With transition-state theory on HSE06-D3(BJ)//r²SCAN+rVV10, we obtain for the reaction N-H* + WF6 → N-WF5* + HF (first ligand exchange) on β-Si3N4 (0001) surface with NH2 and NH densities of 6.0 and 6.0 nm⁻², respectively (cell cross-section 1.50 nm² parallel to the surface) (remark: r2SCAN+rVV10 missed its lab check on barriers; other bonds change too) a log10 of the rate of crossing the barrier in s⁻¹ (from the gas at 1 Torr, per free site, 200 °C) of 0.9, a log10 of the rate of crossing the barrier in s⁻¹ (from the gas at 1 Torr, per free site, 300 °C) of 0.9, a log10 of the rate of crossing the barrier in s⁻¹ (from the gas at 1 Torr, per free site, 400 °C) of 0.8, a log10 of the rate constant of crossing the barrier in s⁻¹ (from the adsorbed state, 100 °C) of 0.2, a log10 of the rate constant of crossing the barrier in s⁻¹ (from the adsorbed state, 200 °C) of 2.9 and a log10 of the rate constant of crossing the barrier in s⁻¹ (from the adsorbed state, 300 °C) of 4.7.

With transition-state theory on HSE06-D3(BJ)//r²SCAN+rVV10, we obtain for the reaction SiH3CH3(g) → SiH2CH3* + H* (dissociative adsorption) at neighbouring atoms of two dimers in one row (bare Si and bare Si) on bare Si(001)-2×1 surface (cell cross-section 2.36 nm² parallel to the surface) (remark: r2SCAN+rVV10 missed its lab check on barriers; a state with two lone dangling bonds may have a lower, spin-polarized form) a log10 of the rate of crossing the barrier in s⁻¹ (from the gas at 1 Torr, per free site, 400 °C) of 2.8, a log10 of the rate of crossing the barrier in s⁻¹ (from the gas at 1 Torr, per free site, 600 °C) of 2.6, a log10 of the rate of crossing the barrier in s⁻¹ (from the gas at 1 Torr, per free site, 800 °C) of 2.6, a log10 of the rate of crossing the barrier in s⁻¹ (from the gas at 1 Torr, per free site, 1000 °C) of 2.6, a log10 of the rate constant of crossing the barrier in s⁻¹ (from the adsorbed state, 400 °C) of 8.4 and a log10 of the rate constant of crossing the barrier in s⁻¹ (from the adsorbed state, 600 °C) of 9.3.

With transition-state theory on r²SCAN+rVV10, we obtain for the reaction SiH3CH3(g) → SiH2CH3* + H* (dissociative adsorption) at the two atoms of one dimer (bare Si and bare Si) on clean Ge(001)-(2×1) with a top layer of Si (cell cross-section 2.56 nm² parallel to the surface) (remark: this method missed its lab check on barriers) a log10 of the rate of crossing the barrier in s⁻¹ (from the gas at 1 Torr, per free site, 300 °C) of 4.1, a log10 of the rate of crossing the barrier in s⁻¹ (from the gas at 1 Torr, per free site, 400 °C) of 3.8, a log10 of the rate of crossing the barrier in s⁻¹ (from the gas at 1 Torr, per free site, 500 °C) of 3.6, a log10 of the rate constant of crossing the barrier in s⁻¹ (from the adsorbed state, 300 °C) of 10.1, a log10 of the rate constant of crossing the barrier in s⁻¹ (from the adsorbed state, 400 °C) of 10.4 and a log10 of the rate constant of crossing the barrier in s⁻¹ (from the adsorbed state, 500 °C) of 10.7.

With transition-state theory on rev-vdW-DF2//r²SCAN+rVV10, we obtain for the reaction O-SiCl3* + H → O-SiCl2* + HCl (ligand's removal by a hydrogen atom; following O-H* + SiCl4 → O-SiCl3* + HCl; the grafted Si is bonded to one O of the surface) on α-cristobalite SiO2(101) surface with a single-silanol density of 4.9 nm⁻² (cell cross-section 1.63 nm² parallel to the surface) (remark: not checked against measurements) a log10 of the rate of crossing the barrier in s⁻¹ (from the gas at 1 Torr, per free site, 100 °C) of 0.9, a log10 of the rate of crossing the barrier in s⁻¹ (from the gas at 1 Torr, per free site, 200 °C) of 1.9, a log10 of the rate of crossing the barrier in s⁻¹ (from the gas at 1 Torr, per free site, 300 °C) of 2.5 and a log10 of the rate of crossing the barrier in s⁻¹ (from the gas at 1 Torr, per free site, 400 °C) of 3.0.

With transition-state theory on HSE06-D3(BJ)//r²SCAN+rVV10, we obtain for the ligand transfer F* + SiCl2(CH3)2 → Cl* + SiFCl(CH3)2, which hands Cl to a top Zn atom (originally bonded to 5 F) on ZnF2(110) (simulation cell with a 1.65 nm² cross-section parallel to the surface) (remark: r2SCAN+rVV10 missed its lab check on barriers) a log10 of the rate of crossing the barrier in s⁻¹ (from the gas at 1 Torr, per free site, 150 °C) of 1.4, a log10 of the rate of crossing the barrier in s⁻¹ (from the gas at 1 Torr, per free site, 250 °C) of 1.2, a log10 of the rate of crossing the barrier in s⁻¹ (from the gas at 1 Torr, per free site, 350 °C) of 1.0, a log10 of the rate constant of crossing the barrier in s⁻¹ (from the adsorbed state, 150 °C) of 1.6, a log10 of the rate constant of crossing the barrier in s⁻¹ (from the adsorbed state, 250 °C) of 3.6 and a log10 of the rate constant of crossing the barrier in s⁻¹ (from the adsorbed state, 350 °C) of 4.9.

Calculations on the reaction SiH4(g) → SiH3* + H* (dissociative adsorption; SiH3 goes to the P atom and H to the In atom) at two bonded surface atoms (bare In and bare P) on clean InP(110) surface (calculated in a cell of 1.47 square nanometers) with transition-state theory on r²SCAN+rVV10 (remark: this method missed its lab check on barriers) yield a log10 of the rate of crossing the barrier in s⁻¹ (from the gas at 1 Torr, per free site, 400 °C) of -3.4, a log10 of the rate of crossing the barrier in s⁻¹ (from the gas at 1 Torr, per free site, 550 °C) of -2.1, a log10 of the rate of crossing the barrier in s⁻¹ (from the gas at 1 Torr, per free site, 700 °C) of -1.2, a log10 of the rate constant of crossing the barrier in s⁻¹ (from the adsorbed state, 400 °C) of 3.2, a log10 of the rate constant of crossing the barrier in s⁻¹ (from the adsorbed state, 550 °C) of 4.8 and a log10 of the rate constant of crossing the barrier in s⁻¹ (from the adsorbed state, 700 °C) of 5.9.

Calculations on the reaction BH3(g) → BH2* + H* (dissociative adsorption; BH2 goes to the Ge rest atom and H to the Ge adatom) at an adatom and the nearest rest atom (bare Ge and bare Ge) on 2×2 adatom structure of clean Ge(111) (cell cross-section 1.66 nm² parallel to the surface) with transition-state theory on HSE06-D3(BJ)//r²SCAN+rVV10 (remark: r2SCAN+rVV10 missed its lab check on barriers; other bonds change too) yield a log10 of the rate of crossing the barrier in s⁻¹ (from the gas at 1 Torr, per free site, 400 °C) of 4.6, a log10 of the rate of crossing the barrier in s⁻¹ (from the gas at 1 Torr, per free site, 500 °C) of 4.3, a log10 of the rate constant of crossing the barrier in s⁻¹ (from the adsorbed state, 300 °C) of 3.8, a log10 of the rate constant of crossing the barrier in s⁻¹ (from the adsorbed state, 400 °C) of 5.0 and a log10 of the rate constant of crossing the barrier in s⁻¹ (from the adsorbed state, 500 °C) of 6.0.

With transition-state theory on r²SCAN+rVV10, we obtain for the etch step CH3Cl(g) → CH3 (on 1 Si) + Cl (on 1 Si) (CH3Cl breaking its C-Cl bond) on bare CoSi2(111), ending in a Si-Co-Si trilayer (1.10 nm² cell) (remark: not checked against measurements; a structure isn't fully relaxed; its electronic state is in doubt) a log10 of the rate of crossing the barrier in s⁻¹ (from the gas at 1 Torr, per free site, 25 °C) of -7.6, a log10 of the rate of crossing the barrier in s⁻¹ (from the gas at 1 Torr, per free site, 250 °C) of -3.5, a log10 of the rate of crossing the barrier in s⁻¹ (from the gas at 1 Torr, per free site, 600 °C) of -1.0, a log10 of the rate constant of crossing the barrier in s⁻¹ (from the adsorbed state, 25 °C) of -2.2, a log10 of the rate constant of crossing the barrier in s⁻¹ (from the adsorbed state, 250 °C) of 3.8 and a log10 of the rate constant of crossing the barrier in s⁻¹ (from the adsorbed state, 600 °C) of 7.1.

Calculations on the reaction O-HfCl3* + H2O → O-HfCl2(OH)* + HCl (co-reactant's ligand exchange; following O-H* + HfCl4 → O-HfCl3* + HCl; the grafted Hf is bonded to two O and one OH of the surface) on hydroxylated monoclinic ZrO2(001), with 7.5 bridging OH per nm² (1.07 nm² cell) with transition-state theory on rev-vdW-DF2//r²SCAN+rVV10 (remark: r2SCAN+rVV10 missed its lab check on barriers; a higher saddle may lie on the way; a lower path may exist; other bonds change too; the barrier may be largely the molecule's release from another site; the products lie above the transition state) yield a log10 of the rate of crossing the barrier in s⁻¹ (from the gas at 1 Torr, per free site, 200 °C) of 2.0, a log10 of the rate of crossing the barrier in s⁻¹ (from the gas at 1 Torr, per free site, 300 °C) of 1.8, a log10 of the rate of crossing the barrier in s⁻¹ (from the gas at 1 Torr, per free site, 400 °C) of 1.6, a log10 of the rate constant of crossing the barrier in s⁻¹ (from the adsorbed state, 100 °C) of 0.0, a log10 of the rate constant of crossing the barrier in s⁻¹ (from the adsorbed state, 200 °C) of 2.5 and a log10 of the rate constant of crossing the barrier in s⁻¹ (from the adsorbed state, 300 °C) of 4.2.

Calculations on the ligand transfer F* + AlCl(CH3)2 → CH3* + AlFCl(CH3), which hands CH3 to a top Li atom (originally bonded to 5 F) on LiF(100) (simulation cell with a 1.18 nm² cross-section parallel to the surface) with transition-state theory on r²SCAN+rVV10 (remark: this method missed its lab check on barriers; a higher saddle may lie on the way; a lower path may exist; the products lie above the transition state) yield a log10 of the rate of crossing the barrier in s⁻¹ (from the gas at 1 Torr, per free site, 350 °C) of -6.9, a log10 of the rate constant of crossing the barrier in s⁻¹ (from the adsorbed state, 150 °C) of -13.3, a log10 of the rate constant of crossing the barrier in s⁻¹ (from the adsorbed state, 250 °C) of -8.5 and a log10 of the rate constant of crossing the barrier in s⁻¹ (from the adsorbed state, 350 °C) of -5.3.

With transition-state theory on r²SCAN+rVV10, we obtain for the reaction SiCl3CH3(g) → SiCl2CH3* + Cl* (dissociative adsorption; SiCl2CH3 goes to the C atom and Cl to the Si atom) at an atom of a step's edge and a top atom bonded to it (bare C and bare Si) on H-precovered 4H-SiC(0001) surface with bilayer steps, bare only where the reaction needs open sites (cell cross-section 2.62 nm² parallel to the surface) (remark: this method missed its lab check on barriers) a log10 of the rate of crossing the barrier in s⁻¹ (from the gas at 1 Torr, per free site, 1100 °C) of 1.3, a log10 of the rate of crossing the barrier in s⁻¹ (from the gas at 1 Torr, per free site, 1350 °C) of 1.3, a log10 of the rate of crossing the barrier in s⁻¹ (from the gas at 1 Torr, per free site, 1600 °C) of 1.3, a log10 of the rate constant of crossing the barrier in s⁻¹ (from the adsorbed state, 1100 °C) of 10.5, a log10 of the rate constant of crossing the barrier in s⁻¹ (from the adsorbed state, 1350 °C) of 10.7 and a log10 of the rate constant of crossing the barrier in s⁻¹ (from the adsorbed state, 1600 °C) of 10.8.

Calculations on the ligand transfer F* + SiCl4 → Cl* + SiFCl3, which hands Cl to a top In atom (originally bonded to 3 O and 3 F) on fluorinated bixbyite In2O3(111), with 3.4 F per nm² (1.78 nm² cell) with transition-state theory on RPBE//r²SCAN+rVV10 (remark: r2SCAN+rVV10 missed its lab check on barriers) yield a log10 of the rate of crossing the barrier in s⁻¹ (from the gas at 1 Torr, per free site, 150 °C) of -20.1, a log10 of the rate of crossing the barrier in s⁻¹ (from the gas at 1 Torr, per free site, 250 °C) of -16.1 and a log10 of the rate of crossing the barrier in s⁻¹ (from the gas at 1 Torr, per free site, 350 °C) of -13.4.